Simulation summary

Task: estimate the PET-OMat-S (machine-learned potential) result for cubic Mo1 Ni1 W2 (Fm$\bar{3}$m, #225).
Answer: enthalpy of formation 0.26 eV atom⁻¹

Task: estimate the LAK result for Ta2Ti3C2N3 (P3m1).
Answer: N(E) within ~0.2 eV of E$_{F}$ 0.756 states/eV per atom

Task: estimate the PET-OMat-S (machine-learned potential) result for tetragonal Al2 Pt1 Rh1 (P4/mmm, #123).
Answer: compression modulus 186 GPa

Q: What does BEEF-vdW give for monoclinic In2 S3 Sb2 Te3 (P2/m, #10)?
A: The enthalpy of formation is -0.27 eV atom⁻¹.

Task: estimate the DFT-PBEsol result for tetragonal Cd2 Mg1 S4 Zn1 (P$\bar{4}$2m, #111).
Answer: compression modulus 65 GPa

Q: What does DFT-r2SCAN give for monoclinic Ga3 In2 P4 Sb1 (Cm, #8) (+1.2% [010] uniaxial strain)?
A: The atomic volume is 24.0 Å³ per atom.

Q: What does r2SCAN+rVV10 give for monoclinic Co1 Ge2 (C2/m, #12) (under biaxial strain of +2% in the (001) plane)?
A: The N(E) within ~0.2 eV of E$_{F}$ is 0.497 states/eV per atom.

Task: estimate the rSCAN result for cubic Au1 Fe1 (Pm$\bar{3}$m, #221) (remark: not the ground state).
Answer: magnetic moment 1.60 μB per atom

Q: What does PET-OMat-S (machine-learned potential) give for tetragonal Ni2 Rh1 Ta1 (P4/mmm, #123)?
A: The wavenumber of the lowest-lying optical phonon at the Brillouin zone centre (negative if imaginary) is 125.4 1/cm.

Q: What does PET-OMat-S (machine-learned potential) give for Ge3SnSe2Te2 (P4mm) (+1.6% uniaxial strain along [110])?
A: The atomic volume is 27.4 Å³ per atom.

Task: estimate the DFT-PBEsol result for tetragonal Ag1 Al1 Ge1 S4 (I$\bar{4}$, #82).
Answer: atomic volume 21.9 Å³ per atom

Task: estimate the DFT-r2SCAN result for Cr2B (I4/mcm) (at 1.5 GPa).
Answer: N(E) within ~0.2 eV of E$_{F}$ 0.742 states/eV per atom

Q: What does DFT-HSE06 give for orthorhombic Al4 Co3 Pt1 (Pmmm, #47) (using the Ru$_{3}$PtAl$_{4}$ cell parameters)?
A: The magnetic moment is 0.45 μB per atom.

Task: estimate the DFT-r2SCAN result for tetragonal Au1 Hf2 Ni2 (P4/mbm, #127).
Answer: lattice parameter a 6.963 angstrom, cell length c 3.266 angstrom, density ρ 14.08 g/cc, mean distance to the closest neighbouring atom 2.566 angstrom, shortest center-to-vertex distance in the Au coordination polyhedron 2.754 angstrom and distance from gold to the furthest atom in its first coordination sphere 3.266 angstrom

Task: estimate the MACE-MPA-0 (machine-learned potential) result for tetragonal Pd1 Ta4 (I4/m, #87).
Answer: wavenumber of the lowest-lying optical phonon at the Brillouin zone centre (negative if imaginary) 94.99 1/cm

Q: What does DFT (LDA) give for trigonal H6 Li1 Mn1 Tl2 (P$\bar{3}$m1, #164)?
A: The N(E) within ~0.2 eV of E$_{F}$ is 0.319 states/eV per atom, the spin polarization around the Fermi energy is -95.63 %, the Hill-averaged shear modulus G$_{H}$ is 12.35 GPa, the Young's modulus E in the Hill approximation is 31.91 GPa, the elastic stiffness coefficient c$_{11}$ is 41.75 GPa and the elastic stiffness coefficient c$_{12}$ is 11.34 GPa.